Simulation summary

one P atom on free-standing monolayer h-BN with a four-atom hole (one N and its three neighbours) whose 6 rim atoms are replaced by O by r2SCAN+rVV10 (remark: not checked against measurements; roughly relaxed, and needn't be a minimum or a saddle) => energy relative to the free atom (held at the neck of the widest channel) 1.74 eV
one H atom on free-standing monolayer h-BN with a four-atom hole (one B and its three neighbours) by r2SCAN+rVV10 (remark: not checked against measurements; roughly relaxed, and needn't be a minimum or a saddle) => energy relative to the free atom (held at the neck of the widest channel) 0.19 eV
one V atom on free-standing monolayer 1T-TiS2 with one S vacancy in the upper face by r2SCAN+rVV10 (remark: this method missed its lab check) => energy relative to the free atom (at the transition state for passing through) -2.76 eV, energy relative to bulk V (at the transition state for passing through) 2.16 eV, energy relative to an adatom on the pristine sheet (at the transition state for passing through) 1.94 eV
one Zr atom on free-standing monolayer 1H-WS2 with O in place of one S of the upper face by rev-vdW-DF2 on r2SCAN+rVV10 geometries (remark: the same calculation in r2SCAN+rVV10 missed its lab check) => energy relative to the free atom (at the transition state for passing through) 0.12 eV, energy relative to an adatom on the pristine sheet (at the transition state for passing through) 2.62 eV
single O atom on free-standing 1L h-BN with a 21.8° 5–7 tilt grain boundary and B–B bonds, relaxed defect with distinct sides, one designated upper by rev-vdW-DF2 on r2SCAN+rVV10 geometries (remark: r2SCAN+rVV10 missed the one such barrier measured; bonds of the sheet break open; partly strain, at r2SCAN+rVV10's lattice constant) => energy relative to the free atom (at the transition state for passing through) -4.95 eV, energy relative to ½ O2 (at the transition state for passing through) -1.89 eV, energy relative to an adatom on the pristine sheet (at the transition state for passing through) -3.01 eV
lone magnesium atom on a free-standing one-layer 1H-MoTe2 membrane with one vacant Te column (two Te atoms missing) by RPBE on r2SCAN+rVV10 geometries (remark: the same calculation in r2SCAN+rVV10 missed its lab check; may not be converged) => energy relative to the free atom (at the transition state for passing through) 0.05 eV, energy relative to an adatom on the pristine sheet (at the transition state for passing through) 0.06 eV
one Cs atom on a free-standing GaSe monolayer missing one Se atom from its upper face by RPBE on r2SCAN+rVV10 geometries (remark: the same calculation in r2SCAN+rVV10 missed its lab check; may not be converged) => energy relative to the free atom (at the transition state for passing through) 2.77 eV, energy relative to an adatom on the pristine sheet (at the transition state for passing through) 3.69 eV
one Cl atom on free-standing graphene with a hole left by removing the six carbons of one ring by r2SCAN+rVV10 (remark: not checked against measurements; roughly relaxed, and needn't be a minimum or a saddle) => energy relative to the free atom (held at the neck of the widest channel) -1.81 eV
one calcium atom on an unsupported 1T-phase HfS2 monolayer with one sulfur vacancy on the upper side by RPBE on r2SCAN+rVV10 geometries (remark: the same calculation in r2SCAN+rVV10 missed its lab check) => energy relative to the free atom (at the transition state for passing through) 0.02 eV, energy relative to an adatom on the pristine sheet (at the transition state for passing through) 3.00 eV
free-standing h-BN monolayer with one N vacancy and one F atom on its surface, relaxed defect with distinct sides, one designated upper by HSE06-D3(BJ) on r2SCAN+rVV10 geometries (remark: r2SCAN+rVV10 missed the one such barrier measured; partly strain, at r2SCAN+rVV10's lattice constant) => energy relative to the free atom (at the transition state for passing through) -2.96 eV, energy relative to ½ F2 (at the transition state for passing through) -2.21 eV, energy relative to an adatom on the pristine sheet (at the transition state for passing through) -1.88 eV
one Re atom on free-standing monolayer 1H-MoS2 with Re in place of one Mo by rev-vdW-DF2 on r2SCAN+rVV10 geometries (remark: the same calculation in r2SCAN+rVV10 missed its lab check) => energy relative to the free atom (at the transition state for passing through) -1.37 eV, energy relative to an adatom on the pristine sheet (at the transition state for passing through) 0.49 eV
isolated Y atom on substrate-free 1T-PtSe2 single layer with a cross-layer Se vacancy pair on nearest-neighbour top and bottom sites by r2SCAN+rVV10 (remark: this method missed its lab check) => energy relative to the free atom (at the transition state for passing through) -6.85 eV, energy relative to bulk Y (at the transition state for passing through) -2.52 eV, energy relative to an adatom on the pristine sheet (at the transition state for passing through) -2.27 eV